Computed values

According to DFT-PBEsol, tetragonal Cl4FePd (I-4) (↑↓↑↓ spin order) has a ⟨d_NN⟩ of 2.238 Å. At the r²SCAN+D3(BJ) level, triclinic C14H14N4O4 (P-1) ((001) biaxial strain, ε_∥ = +3%, ε_⊥ = 0) shows a ⟨d_NN⟩ of 1.133 Å, a shortest N nearest-neighbour distance of 1.253 Å and a longest N bond length in the first coordination shell of 1.421 Å. At the DFT-r2SCAN level, orthorhombic AlCuPt3Ti (Amm2) (at the lattice parameters of TiCuAg3Al) shows a ⟨d_NN⟩ of 2.641 Å and a mean distance between the platinum site and the 14 closest atoms of 2.929 Å. At the DFT-r2SCAN level, Na4AlGaF10 (C2/m) (+3.6% shear strain between [100] and [010]) shows a ⟨d_NN⟩ of 1.952 Å, a shortest Ga nearest-neighbour distance of 1.884 Å and a longest Ga bond length in the first coordination shell of 1.905 Å. At the DFT-PBEsol level, tetragonal ClH4Na2O4Sc (P4/nmm) (at the lattice parameters of Na2H4AlO4Cl) shows a ⟨d_NN⟩ of 1.387 Å and a mean distance between the scandium site and the 4 closest atoms of 1.966 Å. At the DFT-PBEsol level, tetragonal Lu2OSn (P4/nmm) (at the lattice parameters of La2SnO) shows a ⟨d_NN⟩ of 2.516 Å and a mean distance between the Lu site and its first-shell neighbors of 2.382 Å. At the DFT-r2SCAN level, alpha′-Ag3In (Pm-3m) (+2.4% uniaxial strain along [110], other dimensions held) shows a ⟨d_NN⟩ of 2.961 Å, a shortest Ag nearest-neighbour distance of 2.961 Å and a longest Ag bond length in the first coordination shell of 3.033 Å. According to DFT-PBEsol, 3C-CSi ((111) biaxial strain, ε_∥ = +2%, ε_⊥ = 0) has a ⟨d_NN⟩ of 1.895 Å, a shortest C nearest-neighbour distance of 1.895 Å and a longest C bond length in the first coordination shell of 1.917 Å. At the DFT-r2SCAN level, orthorhombic ordered Mo0.5W0.5Co2Ni (Cmmm) ((010) biaxial strain, ε_∥ = +2.4%, ε_⊥ = 0) shows a ⟨d_NN⟩ of 2.544 Å, a shortest Mo nearest-neighbour distance of 2.545 Å and a longest Mo bond length in the first coordination shell of 2.613 Å. At the DFT-r2SCAN level, tetragonal AlGe2Ni7 (I4/mmm) (at the lattice parameters of Pt7AlGe2) shows a ⟨d_NN⟩ of 2.589 Å and a mean distance between the Ni site and its first-shell neighbors of 2.758 Å. According to DFT-PBEsol, orthorhombic Cu2Mn (Pnma) (at the lattice parameters of MnPt2) has a ⟨d_NN⟩ of 2.700 Å and a mean distance between the copper site and the 12 closest atoms of 2.725 Å. According to DFT-r2SCAN, Sc2TiC2 (C2/m) (on the lattice of Sc2MnC2) has a ⟨d_NN⟩ of 2.016 Å and a mean distance between the titanium site and the 3 closest atoms of 1.978 Å. At the DFT-r2SCAN level, SrSnTi2O6 (R3) (on the lattice of SrSnHf2O6) shows a ⟨d_NN⟩ of 2.046 Å and a mean distance between the titanium site and the 6 closest atoms of 2.027 Å. At the DFT-HSE06 level, monoclinic ordered AgAl0.5Ga0.5O2 (P2/m) (at the lattice parameters of Ag2ScAlO4) shows a ⟨d_NN⟩ of 2.013 Å and a mean distance between the gallium site and the 6 closest atoms of 2.034 Å. According to DFT-r2SCAN, L12 Rh3Ti (+1.8% shear, axes [110] and [001]) has a ⟨d_NN⟩ of 2.688 Å, a shortest Rh nearest-neighbour distance of 2.688 Å and a longest Rh bond length in the first coordination shell of 2.722 Å. According to DFT-PBEsol, HfTiAg3 (P4mm) (on the lattice of HfTiCu3) has a ⟨d_NN⟩ of 2.636 Å and a mean distance between the Ag site and its first-shell neighbors of 2.700 Å. At the DFT-r2SCAN level, orthorhombic ordered PbMg0.5Zn0.5S2 (Pmmm) (at the lattice parameters of Pb2MgZnSe4) shows a ⟨d_NN⟩ of 2.916 Å and a mean distance between the sulfur site and the 6 closest atoms of 2.929 Å. At the DFT-r2SCAN level, tetragonal AlCu3Te4 (I-42m) (uniaxial [001] strain of +2%, laterally clamped) shows a ⟨d_NN⟩ of 2.577 Å, a shortest Te nearest-neighbour distance of 2.564 Å and a longest Te bond length in the first coordination shell of 2.648 Å. At the rVV10 level, orthorhombic ReS6Se2V3 (Imm2) (at the lattice parameters of Ta3ReS6Se2) shows a ⟨d_NN⟩ of 2.435 Å and a mean distance between the vanadium site and the 6 closest atoms of 2.456 Å. According to DFT-PBEsol, LaFe2Sn (P63/mmc) (on the lattice of LaFe2Ge) has a ⟨d_NN⟩ of 2.493 Å and a mean distance between the tin site and the 6 closest atoms of 2.399 Å. At the DFT-HSE06 level, tetragonal S4Sc2Sr (I422) (at the lattice parameters of SrAl2S4) shows a ⟨d_NN⟩ of 2.506 Å and a mean distance between the scandium site and the 4 closest atoms of 2.403 Å. At the DFT-r2SCAN level, tetragonal FePd8 (I4/mmm) (at the lattice parameters of FeCo8) shows a ⟨d_NN⟩ of 2.454 Å and a mean distance between the palladium site and the 12 closest atoms of 2.493 Å. According to DFT-PBEsol, hexagonal Au4PtSr (P-6m2) (at the lattice parameters of SrPtCu4) has a ⟨d_NN⟩ of 2.611 Å and a mean distance between the Au site and its first-shell neighbors of 2.561 Å. According to DFT-r2SCAN, tetragonal AsBBaIr2 (I4mm) (+5.4% shear, axes [110] and [001]) has a ⟨d_NN⟩ of 2.418 Å, a shortest As nearest-neighbour distance of 2.446 Å and a longest As bond length in the first coordination shell of 2.461 Å. At the DFT-r2SCAN level, orthorhombic Ba2P3Pd3 (Immm) (at the lattice parameters of Ba2Pd3As3) shows a ⟨d_NN⟩ of 2.744 Å and a mean distance between the P site and its first-shell neighbors of 2.586 Å. At the DFT-r2SCAN level, Mo3Cu (Pm-3n) (on the lattice of Mo3Pt) shows a ⟨d_NN⟩ of 2.569 Å and a mean distance between the copper site and the 12 closest atoms of 2.789 Å. At the DFT-r2SCAN level, tetragonal ordered Hf0.5Zr0.5Pt6In (I4/mmm) ((110) biaxial strain, ε_∥ = +4.5%, ε_⊥ = 0) shows a ⟨d_NN⟩ of 2.861 Å, a shortest In nearest-neighbour distance of 2.909 Å and a longest In bond length in the first coordination shell of 3.021 Å. At the DFT-r2SCAN level, hexagonal Cd3Ni2Zr (P6/mmm) (at the lattice parameters of ZrNi2Zn3) shows a ⟨d_NN⟩ of 2.517 Å and a mean distance between the cadmium site and the 8 closest atoms of 2.460 Å. At the DFT-PBEsol level, Pt12Ag3Sn (P4/mmm) (on the lattice of Ni12Ag3Sn) shows a ⟨d_NN⟩ of 2.564 Å and a mean distance between the platinum site and the 12 closest atoms of 2.572 Å. According to DFT-HSE06, monoclinic Ba2HfSe4 (P21/m) (+2.25% shear, axes [100] and [010]) has a ⟨d_NN⟩ of 2.712 Å, a shortest Ba nearest-neighbour distance of 3.283 Å and a longest Ba bond length in the first coordination shell of 3.907 Å. According to DFT-r2SCAN, tetragonal BaCuPSe4 (I-4) (at the lattice parameters of BaCuPS4) has a ⟨d_NN⟩ of 2.374 Å and a mean distance between the selenium site and the 2 closest atoms of 2.275 Å. At the DFT-PBEsol level, FeAg2CuO4 (P2/m) (+2.25% shear strain between [010] and [001]) shows a ⟨d_NN⟩ of 1.938 Å, a shortest O nearest-neighbour distance of 1.868 Å and a longest O bond length in the first coordination shell of 2.143 Å.